OSeTe [#11] was studied in rev-vdW-DF2 (remark: doubtful: it relaxed to a cell whose proportions differ from the given one's by over 8%), where its calculated VBM–CBM gap equals 1.04 eV.
Au₂Cu [#139] was studied in HSEsol+SOC, where its calculated VBM–CBM gap equals 0.00 eV.
Ag₆AuCuSc₄ [#107] was studied in HSEsol, where its calculated VBM–CBM gap equals 0.00 eV.
Within HSE06, Mg₂NiO₄Zn [#65] (remark: not the ground state) is found to have a calculated VBM–CBM gap of 3.66 eV.
Within HSE06, O₃RuSr [#74] is found to have a calculated VBM–CBM gap of 0.00 eV. In experiments on O3RuSr (Pnma), the band gap is 0 eV (a metal, no gap).
an O₃OsTl(112̄0) slab [#148] (10.7 Å thick layer) was studied in HSE12s+SOC, where its calculated VBM–CBM gap equals 0.22 eV.
an Al₃Cu₄W(110) slab [#123] (5.8 Å thick layer) was studied in r²SCAN, where its calculated VBM–CBM gap equals 0.00 eV.
Within PBEsol, a Ge₂In₃RuY₃(101̄0) slab [#189] (12.5 Å thick layer) is found to have a calculated VBM–CBM gap of 0.00 eV.
Bi₂Ca₃Sb [#193] was studied in HSE12, where its calculated VBM–CBM gap equals 0.00 eV.
a Cr₅MnTa₆(001) slab [#71] (6.5 Å thick layer) was studied in HSE06, where its calculated VBM–CBM gap equals 0.00 eV.
A slab model of the (110) surface of Au₈Sb (thickness: approx. 13 Å) was studied in HSE06, where its calculated VBM–CBM gap equals 0.00 eV.
Al₂Zr₃ [#136] was studied in HSE06, where its calculated VBM–CBM gap equals 0.00 eV. Experimentally, Al2Zr3 (P42/mnm) has a band gap of 0 eV (metallic, no gap).
a CaFeNiSi₂(100) slab [#119] (11.6 Å thick layer) was studied in HSE06, where its calculated VBM–CBM gap equals 0.00 eV.
Within PBEsol, the (001) surface of ScSeS [C2/m] (5.0 Å film) is found to have a calculated VBM–CBM gap of 1.07 eV.
Within r²SCAN, ordered CsKTe₀.₂₅Se₀.₇₅ [#107] is found to have a calculated VBM–CBM gap of 2.51 eV.
Zr2Ti2CrN5 [I4mm] was studied in PBEsol+DMFT (remark: not the ground state), where its calculated VBM–CBM gap equals 0.00 eV.
Within HSE06, a BaScSn(100) slab [#129] (12.4 Å thick layer) is found to have a calculated VBM–CBM gap of 0.00 eV.
a Se₄Ta₂Ti(010) slab [#12] (8.5 Å thick layer) was studied in PBEsol, where its calculated VBM–CBM gap equals 0.00 eV.
ordered CdS₀.₄Te₀.₆ [#44] was studied in HSE06, where its calculated VBM–CBM gap equals 1.16 eV.
rock-salt OZn was studied in HSE03, where its calculated VBM–CBM gap equals 2.41 eV. Experimentally, OZn (P63mc) has a band gap of 3.2 eV (300 K).
Au₂Cu₁₃ [#2] was studied in PBEsol, where its calculated VBM–CBM gap equals 0.00 eV.
an AlGa₂Y₆(101̄0) slab [#189] (20.2 Å thick layer) was studied in HSE12s, where its calculated VBM–CBM gap equals 0.00 eV.
Within GAM, Hf₃Te₈V [#166] is found to have a calculated VBM–CBM gap of 0.00 eV.
Within PBEsol, a half-Heusler RhSbTh(110) slab (9.4 Å thick layer) is found to have a calculated VBM–CBM gap of 0.32 eV.